crystal & symmetry & theory & result \\
\hline
NaMgPtH6 & F-43m & DFT-r2SCAN & H s component of N(E_F) 0.101 per eV per atom of any kind \\
CsAsF₄ & No. 4 & DFT-PBE & ρ_calc 3.44 g/cc; energy relative to competing phases -55 meV atom⁻¹; E_coh per atom 3.82 eV/atom \\
CoSbO₄ & No. 13 & r2SCAN+U & average volume per atom 10.0 Å^3/atom \\
ScFeO₃ & No. 62 & r2SCAN+rVV10 & energy relative to competing phases 29 meV atom⁻¹ \\